Calculated properties

HSE gives Sb in place of Si at the interface of CoSi2(001) on Si(001), with half a plane of Co (1.69×10¹⁴ per cm²) (remark: an idealized interface; the same calculation in r2SCAN failed its lab check) an electron barrier change due to interface doping, ΦBn(doped) − ΦBn(clean) of -0.01 eV.
r²SCAN gives Cl as an interstitial at the interface of NiSi0.5Ge0.5(10-1) on Si0.5Ge0.5(111) (1.88×10¹⁴ per cm²) (remark: the Fermi level reaches a band edge; an idealized interface; this method failed its lab check) an electron barrier change due to interface doping, ΦBn(doped) − ΦBn(clean) of 0.24 eV.
HSE predicts that Al_Si at the Ti(0001)/4H-SiC(0001) interface (3.05×10¹⁴ cm⁻²) (remark: a lone dopant may differ; an idealized interface; the same calculation in r2SCAN failed its lab check on Si and Ge) has an electron barrier change due to interface doping, ΦBn(doped) − ΦBn(clean) of 1.29 eV.
HSE predicts that germanium substituting for silicon at the Al(001)/Si(001) interface (1.69×10¹⁴ cm⁻²) (remark: an idealized interface; the same calculation in r2SCAN failed its lab check) has an electron barrier change due to interface doping, ΦBn(doped) − ΦBn(clean) of -0.02 eV.